Calculated properties

With DFT-HSE06, we obtain for the B-C pair (B_{Ga}–C_{N}) in alpha-GaN (remark: B_Ga–C_N(+3) has rearranged away from the named sites) a total magnetic moment in charge state +3 of 0 Bohr magnetons.
With DFT-HSE06, we obtain for the Ti-H pair (Ti_{Hf}–Hᵢ) in ferroelectric orthorhombic HfO₂ (remark: some electrons of Ti_Hf–H_i(-6) may be the host's own; Ti_Hf–H_i(-6) may not be converged) a total magnetic moment in charge state -6 of 1 Bohr magnetons.